bare Cu(111), surface Cu atom (bonded to 9 Cu, and to O of the adsorbate; 0.1 Å above the adsorbate-free surface's top heavy atom; one of 2 alike) beside intact adsorbed SiMe2(OMe)2, coverage 1.14 per nm² by RPBE ΔSCF on r2SCAN+rVV10 geometries (remark: its lab check passed, but had no case like this) => core-level Cu 2p3/2 binding energy (from the Fermi level, calibrated to one measured line) 932.46 eV, core-level Cu 2p3/2 binding-energy shift (relative to the substrate's own line) -0.35 eV